Computed values

With HSE06 on r2SCAN geometries, we obtain for molybdenum replacing silicon at the Shockley partial of 30° character in cubic silicon (Si) (Fd-3m, No. 227) (Burgers vector 1/6⟨112⟩, line along ⟨110⟩, glide plane (111), core structure: glide set, with its core atoms paired along the line, one defect per 15.4 Å of line) (remark: the same calculation in r2SCAN missed its lab check) a binding energy to the dislocation (positive if they attract, Fermi level 0.16 eV above the valence band) of 0.75 eV and a binding energy to the dislocation (positive if they attract, Fermi level 1.11 eV above the valence band) of 0.83 eV.